## TlYMo2O8 (P-3m1)
r2SCAN results
mean Bader charge (Tl): 0.87 e
mean Bader charge (Y): 2.34 e
mean Bader charge (Mo): 2.74 e
mean Bader charge (O): -1.09 e

## IrZnSn (P4/nmm)
r2SCAN results
states at the Fermi level per eV per atom of its element (Ir 5d): 0.27
states at the Fermi level per eV per atom of its element (Zn 3d): 0.011
states at the Fermi level per eV per atom of its element (Sn 5s): 0.035
states at the Fermi level per eV per atom of its element (Sn 5p): 0.34

## Ba2SrSnSe4 (P2/m)
r2SCAN+rVV10 results
bulk over shear modulus: 1.81
longitudinal sound speed: 3.92 km/s
transverse sound speed: 2.21 km/s
mean sound speed: 2.46 km/s
Debye temperature: 229 K
minimum lattice thermal conductivity: 0.46 W/(m K)

## K3PaSe8 (I-42m)
r2SCAN+rVV10 results
electron mass (in the ab plane): 11 m_e
electron mass (along c): 7.4 m_e

## Ba2PaPuO6 (P2_1/c)
r2SCAN shifted to the HSE06 gap results
refractive index at long wavelengths: 2.02
electronic permittivity: 4.08
refractive index at 589 nm: 2.08
birefringence at long wavelengths: 0.029
birefringence at 589 nm: 0.037
Abbe number: 17

## Ga2Sn (I4/mmm)
r2SCAN results
electrons per atom (filled shells, Sn 5p): 2.2
band centre from the Fermi level (filled shells, Sn 5p): -3.59 eV

## LaMnRuC2 (I-4m2)
r2SCAN results
mean Bader basin volume (La): 20.9 Å³
mean Bader basin volume (Mn): 9.5 Å³
mean Bader basin volume (Ru): 14.2 Å³
mean Bader basin volume (C): 12.6 Å³

## ZnIn2 (Fm-3m)
r2SCAN results
theoretical band gap: 0.00 eV

## CaRhAuGa2 (P4/nmm)
r2SCAN results
plasma frequency: 4.97 eV
rms Fermi velocity: 6.19 ×10⁵ m/s
resistivity times mean free path: 13.3 ×10⁻¹⁶ Ω m²
lowest plasma frequency: 3.84 eV
highest plasma frequency: 5.45 eV
resistivity times mean free path along best axis: 11.1 ×10⁻¹⁶ Ω m²

## Ba3CaCuSi6O17 (Ama2)
r2SCAN results
site moments (Cu): 0.70 μB

## Rb2CuP (Cmcm)
r2SCAN+rVV10 results
nearest neighbours (Cu–P): 2.22 Å
nearest neighbours (Rb–Rb): 3.45 Å

## ScNiRuSi2 (I-4m2)
r2SCAN results
field gradient Vzz (Sc): -1.17 ×10²¹ V/m²
field gradient's asymmetry (Sc): 0.00
quadrupole coupling size (Sc): 6.24 MHz
highest NQR line (Sc): 1.34 MHz
field gradient Vzz (Ni): -0.04 ×10²¹ V/m²
field gradient Vzz (Ru): -1.16 ×10²¹ V/m²

## NiIrTe6 (R-3)
r2SCAN results
shear modulus: 20.4 GPa
Young's modulus: 55.9 GPa
Poisson ratio: 0.37
density: 8.56 g/cm³
hydrostatic bulk modulus: 70.9 GPa
universal anisotropy index: 3.1

## BaIr2Ga5 (Immm)
r2SCAN results
elastic constant (C44): 26.5 GPa
elastic constant (C55): 26.4 GPa
elastic constant (C66): 52.4 GPa

## Nd2WO6 (P212121)
r2SCAN results
shear modulus: 56.6 GPa
Young's modulus: 149 GPa
Poisson ratio: 0.31
density: 7.36 g/cm³
hydrostatic bulk modulus: 133 GPa
universal anisotropy index: 0.05
experiment: Nd2WO6 (monoclinic, scheelite-related, C2/c): density = 7.55 g/cm³ (single crystal, X-ray density, X-ray diffraction)

## MgPd4Ga2Al (R-3m)
r2SCAN results
remark: metallic, and in good metals electrons carry most of the heat
bulk over shear modulus: 3.16
longitudinal sound speed: 4.82 km/s
transverse sound speed: 2.27 km/s
mean sound speed: 2.56 km/s
Debye temperature: 311 K
minimum lattice thermal conductivity: 0.87 W/(m K)